First-principles data

| crystal | space group | case | functional | remark | result |
|---|---|---|---|---|---|
| amorphous In-Zn oxide (In:Zn = 2:1) | - | O atom (bonded to 4 In; to 3 In without the defect; 3.88 Å from the defect) at an O vacancy (charge +2; the missing O was bonded to 3 In and 1 Zn; nearest metals Zn at 2.1 Å, In at 2.4 Å, In at 2.5 Å, In at 3.0 Å and Zn at 3.7 Å) | DFT-r2SCAN | not checked against measurements; a learned potential made the glass; includes a lasting rearrangement of the glass; without the cell's charged background, about 0.2 eV higher per unit of positive charge; with the core hole its sign may differ | initial-state O 1s core-level binding energy shift relative to the O average in the defect-free film -0.28 eV; O 1s binding energy shift in the initial-state approximation, relative to the same atom without the defect -0.04 eV |
| O-deficient orthorhombic Pca2_1 Hf$_{0.75}$Zr$_{0.25}$O$_2$ with uncompensated vacancies on 6.25% of the O sites | - | fully relaxed, single Hf$_{24}$Zr$_8$O$_{60}$ SQS | HSE06 on r2SCAN+rVV10 geometries | not checked against measurements | calculated energy band gap (counting any defect levels) 1.55 eV |
| reaction RuCp(CO)2* → Ru(CO)2* + (Cp)* on Ru(0001) | - | - | harmonic transition-state theory on optB88-vdW//rev-vdW-DF2 | the same calculation in rev-vdW-DF2 missed its lab check on barriers; a ligand is bound by another atom than usual; a much lower path may exist; DFT didn't follow the whole path | common logarithm of the rate constant of the back reaction in s⁻¹ per site, at 300 °C and unit coverages 3.3 |
| NH$_2$/NH-terminated a-Si$_3$N$_4$ (4.3 NH$_2$ nm⁻², 4.3 NH nm⁻²) | - | etch step (*N)3Si(OH) + H2O(g) → (*N)2Si(OH)2 + *NH (H2O breaking the Si-N back bond, with a neighbouring group of the surface as the proton's relay), 1.16 nm² slab cell, reaction at the Si with starting bonds of 1.65 Å to O and 1.73, 1.78 and 1.79 Å to N, of which the 1.73 Å one is cleaved | rev-vdW-DF2//r2SCAN+rVV10 | not checked against measurements; one patch of a glass that a learned potential made; one site of one small amorphous model; the surface is metastable, as it has a lower form | pre-reaction adsorption energy (negative = favorable) -0.81 eV; product energy relative to the separated reactants at the best site found -1.52 eV |
| zinc-blende BP | - | copper substitutional on boron, defect charge of -2 | DFT-r2SCAN | - | radial distance R of the 4 nearest P atoms from Cu 2.11 Å; Cu–P stretching force constant for the 4 nearest P neighbors 10.6 eV/Å² |
| gas-phase activation of H$_2$O by Ir(Me-amd)(CO)$_2$ to give the oxidative addition product IrH(Me-amd)(OH)(CO)$_2$ | - | Me-amd: N,N'-dimethylacetamidinate | PBE0-D3(BJ)//ωB97X-D3(BJ) | the same calculation in ωB97M-V missed its lab check on transition metals' reaction enthalpies | 298 K reaction enthalpy 27.1 kJ mol⁻¹ |
| Gd-doped antipolar orthorhombic Pbca Hf$_{0.5}$Zr$_{0.5}$O$_2$ with 12.5% Gd on the cation sites and 3.12% charge-compensating O vacancies on the O sites | - | polar-phase (001) in-plane lattice, ε$_∥$ = 0%, this phase in its lowest-energy epitaxial orientation, single quasirandom Hf$_{14}$Zr$_{14}$Gd$_4$O$_{62}$ supercell | r2SCAN+rVV10 | - | effective coordination number of oxygen 3.4; mean O bond length 2.147 Å |
| Ir (iridium) | Fm$\bar{3}$m, #225 | pair of substitutional titanium (replacing iridium) and interstitial hydrogen atoms, separated by 3.37 Å, 3 host atoms adjacent to both, 6 Ir around H, 108-site supercell | PBEsol on rescaled r2SCAN geometries | not checked against measurements | E$_{bind}$ (> 0 attractive, < 0 repulsive) 0.053 eV |